DFT results

Crystal; Space group; System; Functional; Remark; Result
GdIn; R-3m; -; r2SCAN; -; "electronic density of states near the Fermi level (within about 0.4 eV) 0.685 states/eV per atom; degree of spin polarisation around EF 21.20 %; maximum spin magnetic moment on a single atom 6.944 μB"
MnAu6Cd2; C2/m; -; PBEsol; not the ground state; formation energy from the elements -0.11 eV atom⁻¹
BaSbAs2; C2/m; In replacing Sb (InSb), 1 in 8; mTASK; -; electronic density of states near the Fermi level (within about 0.4 eV) 0.133 states/eV per atom
SnGeSi10; P3m1; In replacing Sn (InSn), 1 in 4; GFN1-xTB (tight binding); -; computed electronic gap between occupied and empty levels 0.000 eV